Simulation summary

1. L21 InMnNi2, (111) slab, half a plane of Mn termination above Ni: r2SCAN meta-GGA workfunction 3.86 eV
2. alpha-strontium metasilicate (space group C2/c), Sr diffusion via vacancies, ion charge: 2, path: the easiest that leads in all three directions: r2SCAN on a learned potential's paths energy barrier for 3D migration 3.31 eV
3. CdHg2Se3 (space group Cc), (001) slab, Hg2Cd termination above 3 Se: r2SCAN+rVV10 workfunction 4.41 eV
4. Sn5(BF4)F9 (space group P21/c), F vacancy, site 4e at 0.12 0.02 0.5: r2SCAN+rVV10 with HSE06 band edges (remark: further charges may be stable) ZPL (h⁺ capture at q = 0) 3.03 eV, Franck–Condon relaxation energy on hole trapping by the 0 charge state 1.80 eV, average phonon energy ⟨ħω⟩ for hole trapping at a defect of charge 0 28 meV, classical hole capture barrier (q = 0) 0.21 eV, PL peak position for radiative hole capture by the 0 charge state 1.23 eV, emission bandwidth at 300 K for hole capture by a center of charge 0 0.75 eV
5. SnPtS4 (space group P2/m), (001) slab, S termination above S and PtSn: r2SCAN+rVV10 out-of-plane displacement of outer sulfur atoms (positive away from the slab centre) 0.00 Å
6. Pb3SnTe4 (space group P4/mmm), (111) surface, ending in PbTe over PbTe and SnTe, from the bulk band edges: HSE06 hybrid DFT E_vac − E_CBM 3.65 eV
7. CoSc (space group Pm-3m), neutral missing Co atom, Co-rich: r2SCAN meta-GGA formation energy E_f 1.36 eV
8. MgMn2O4 (space group Cm), (11-1) surface, ending in half a plane of Mg over Mn2O4, from the bulk band edges: r2SCAN+U valence band maximum below the vacuum level 4.69 eV
9. NiNaK2F6 (space group I4/mmm), (101) slab, half a plane of Na termination above K: r2SCAN+U γ_surf 0.49 J/m²
10. hafnon (hafnium orthosilicate), complex of a F substitutional on O and a Ti substitutional on Hf: r2SCAN meta-GGA metastable (-/2-) charge transition level above the VBM 6.07 eV, metastable (2-/3-) charge transition level above the VBM 5.40 eV
11. IrRu7O16 (space group Immm), aluminum dissolved at low concentration: r2SCAN meta-GGA (remark: it replaces Ru) solution energy at the solubility limit 0.60 eV, solute-induced volume change -4.3 Å³ per solute atom
12. Li4O6 (space group Cc), (110) slab, half a plane of Li termination above O: r2SCAN meta-GGA workfunction 5.35 eV